We ran transition-state theory on r2SCAN+rVV10 on one Co atom adsorbed on the Au(111) slab with an applied equibiaxial tensile strain of 1.5% (remark: not checked against measurements; only a scale, as the barrier is under 3 kT) and found that its rate constant k_hop(250 °C) per path, easiest direction is 3.2e+11 s⁻¹ and its rate constant k_hop(400 °C) per path, easiest direction is 5.3e+11 s⁻¹.
We ran ωB97X-D3(BJ) on the gas-phase protolysis Sc(Me-amd)Cp2 + HI → Sc(Me-amd)CpI + CpH (Me-amd: N,N'-dimethylacetamidinate) and found that its ΔSr(T = 298 K, P = 1 bar) is 28.6 J/(mol K) and its ZPE contribution to the enthalpy of reaction is 11.3 kJ mol⁻¹.
When the reaction Al(OCH3)* + 2 F* → Al vacancy + AlF2(OCH3)(g) at a top Al atom (originally bonded to 3 F and 3 O) on fluorinated α-Al₂O₃(0001) with 10.2 F/nm² (in a rebuilt form of the surface, 1.37 nm² cell) is calculated with HSE06-D3(BJ)//r2SCAN+rVV10 (remark: not checked against measurements; the surface has many rebuilt forms, and lower ones may exist), the desorption energy of the volatile etch product is 5.60 eV.
We ran rev-vdW-DF2 on the reaction SiF3I* → SiF2I* + F* on Co/Si-terminated CoSi2(110) (remark: this method missed its lab check; the path may rise further; only an estimate, as no saddle converged) and found that its forward barrier Ea,fwd, referenced to the adsorbed reactant is 0.29 eV and its saddle-point energy with respect to the gaseous reactant is -0.21 eV.
We ran rev-vdW-DF2 on an ordered monolayer of the alcohol C10H5F17O (R-OH → RO* + ½ H2, R = 1H,1H,2H,2H-perfluorodecyl) on bare Al(111) surface (2.9 molecules per nm², 1 per cell) and found that its tail gauche bond count is 0 per cell, its average number of bonds to the surface is 2 per molecule and its mean molecule–substrate oxygen–aluminum bond distance is 1.97 Å.
When interstitial H near the GeO₂/Ge(110) interface (7.7 Å into the Ge from interface 1, bonded to 2 Ge at charge +1, bonded to 1 Ge at charge -1) is calculated with HSE06 (remark: one site in one model; a metastable level; this method missed its lab check), the +1/0 CTL with respect to the VBM of Ge is 0.67 eV, the trap level depth Ec − Et for the +1/0 transition, relative to Ec of germanium is -0.01 eV, the (+1/0) charge transition level above the VBM of amorphous GeO₂ is 3.87 eV and the trap level (+1/0) below EC of a-GeO₂ is 1.31 eV.
When a N-for-C substitution adjacent to a C vacancy (N_C–V_C) in 4H-SiC (P6₃mc) (on the hexagonal site of C and the quasi-cubic site of C, net spin 0 μB at charge +1 and 1 μB at charge 0, in a metastable form at charge +1) is calculated with HISS (remark: this method missed its lab check), the donor level (+1/0) above Ev is 1.98 eV and the donor level (+1/0) below Ec is 1.70 eV.
We ran r2SCAN on r2SCAN+rVV10 geometries on a C atom (bonded to 2 H, N and C) of intact adsorbed (3-aminopropyl)triethoxysilane on amorphous SiO₂ with 4.1 F atoms/nm² (coverage 0.69 per nm²) (remark: one small patch, and a learned potential made the glass; the surface is metastable, as it has a lower form) and found that its initial-state Bader charge of C (no core hole) is 0.26 e, its Bader atomic charge q(C) in the core-hole final state, hole charge counted is -0.78 e and its core-hole-induced increase in the adsorbate's Bader electron count (overestimates CT) is 0.10.